Simulation summary

Sr₂PdAu₃As₄ in P4̄m2, tetragonal by r²SCAN → absorption of a small sphere in water (400 to 700 nm) 21 μm²/μm³, absorption of a small sphere in water (700 to 1350 nm) 8.4 μm²/μm³
ordered SnTe₀.₇₅S₀.₂₅ in R3̄m, rhombohedral by r2SCAN+rVV10 → mean Bader basin volume (Sn) 24.7 Å³, mean Bader basin volume (Te) 37.0 Å³, mean Bader basin volume (S) 27.0 Å³
Ni₂Sn₅ in C2/c, monoclinic by r²SCAN → formation energy 0.02 eV per atom
KAlPH in P6₃mc, hexagonal by r²SCAN → hole mass (in the ab plane) 0.73 m_e, hole mass (along c) 3.7 m_e
YAg7Ga5 in Imm2 by r²SCAN → formation energy -0.13 eV per atom
Cr₂(PO₄)Br in P2₁/c, monoclinic by r2SCAN+U → mean Bader basin volume (Cr) 12.5 Å³, mean Bader basin volume (P) 2.7 Å³, mean Bader basin volume (O) 13.8 Å³, mean Bader basin volume (Br) 33.2 Å³
Zn₂Mn₂Nb₂O₉ in P3̄c1, trigonal by HSE → computed least direct gap 3.45 eV
Ca3CoN3 in Cmcm by HSE → computed band gap 1.29 eV